Computed values

| Compound | Space group | Theory | Result | experiment |
|---|---|---|---|---|
| ordered Ba0.5Sr0.5Hf0.5Zr0.5O3 | P42/mmc, no. 131 | PBEsol | ρ 6.890 g cm⁻³; mean nearest-neighbor separation 2.241 angstrom; length of lattice vector a 5.861 angstrom; c-axis lattice parameter 8.288 angstrom | - |
| NbMoSe3Te | P3m1, no. 156 | PBE+D3(BJ) | ρ 7.123 g cm⁻³; mean nearest-neighbor separation 2.595 angstrom; length of lattice vector a 3.392 angstrom; c-axis lattice parameter 12.94 angstrom; average of the 6 shortest interatomic distances from the Nb site 2.673 angstrom | - |
| NiAs-type FeTe | - | PBEsol | ρ 8.794 g cm⁻³; mean nearest-neighbor separation 2.558 angstrom; length of lattice vector a 4.010 angstrom; c-axis lattice parameter 4.976 angstrom; average of the 6 shortest interatomic distances from the Te site 2.628 angstrom | a = 3.8, c = 5.65 Å (NiAs type, composition may deviate from nominal); FeTe (P4/nmm): density 6.8 g/cm³ |
| InAlO3 | C2/m, no. 12 | PBEsol | ρ 5.324 g cm⁻³; mean nearest-neighbor separation 1.843 angstrom; length of lattice vector a 12.84 angstrom; cell parameter along the b axis 3.172 angstrom; c-axis lattice parameter 5.926 angstrom; β (conventional cell) 101.2 ° | - |